DFT results

Task: estimate the r²SCAN result for In₂Al₃AsSb₄ in No. 160.
Answer: average volume per atom 30.3 Å³ per atom

Q: What does PBEsol give for KNaAg2C4N4 in P2/m (at 4 GPa)?
A: The average volume per atom is 15.4 Å³ per atom.

Task: estimate the LDA result for HfNiZn2 in F-43m (on the lattice of HfPdZn2).
Answer: calculated band gap 0.00 eV

Q: What does r²SCAN give for RbCdIrBrCl5 in P1?
A: The average electron effective mass is 2.61 m₀.

Task: estimate the SCAN+rVV10 result for Co2AgSi2 in P4/mbm.
Answer: density of electronic states g(E) within roughly 0.2 eV on either side of the Fermi level 0.298 states/eV per atom

Task: estimate the HSE06 result for AlB₄N₅ in No. 119 (5 GPa).
Answer: calculated minimum vertical band gap 5.109 eV

Task: estimate the rVV10 result for TaN₂F₄ in No. 2 (uniaxial [001] strain of -3%).
Answer: density of electronic states g(E) within roughly 0.2 eV on either side of the Fermi level 0.684 states/eV per atom, strain energy 0.640 meV atom⁻¹ and uniaxial stress σ (positive in tension) -0.434 GPa

Q: What does HSE06 give for AgY₂AsTe₂ in No. 119 (fixed AgIn₂AsTe₂ cell) (remark: without LO-TO splitting)?
A: The ω_max(Γ) is 236 cm⁻¹.

Task: estimate the PBEsol result for TiNbRu₂ in No. 123.
Answer: heat of formation -0.46 eV per atom

Q: What does PET-MAD-S 1.6 (machine-learned potential) give for CsLiGeF₆ in No. 149 (remark: without LO-TO splitting)?
A: The ω_max(Γ) is 604 cm⁻¹.

Task: estimate the HSE06 result for ZnPt₂In in No. 25 (+1% biaxial strain parallel to (010)) (remark: without LO-TO splitting).
Answer: ω_max(Γ) 190 cm⁻¹

Q: What does r²SCAN give for BaIn2P2 in R-3m?
A: The calculated band gap is 0.42 eV.